First-principles data

At the DFT (r2SCAN) level, Bi3As5Te6 (Pm) (-1% biaxial strain parallel to (001)) shows a maximum distance from Bi to its first-shell neighbors of 3.226 Å and a strain perpendicular to the (001) plane of 1.581 %.

At the DFT (r2SCAN) level, Sc8BiSbTe6 (Fmm2) (-2% uniaxial strain along [010]) shows a maximum distance from Bi to its first-shell neighbors of 2.975 Å and an average strain perpendicular to the loading direction of 0.805 %.

According to HSE06+D3, Bi4Te4SeS (P2/m) ([010] axis strained uniaxially by -1.5%) has a maximum distance from Bi to its first-shell neighbors of 3.062 Å and an average strain perpendicular to the loading direction of 0.514 %.

At the DFT (PBEsol) level, Bi2Te3 (Fdd2) (-2% biaxial strain parallel to (100)) shows a maximum distance from Bi to its first-shell neighbors of 3.296 Å and a strain perpendicular to the (100) plane of 1.889 %.

According to DFT (r2SCAN), Sc8AsPBi6 (Immm) has a maximum distance from Bi to its first-shell neighbors of 3.104 Å.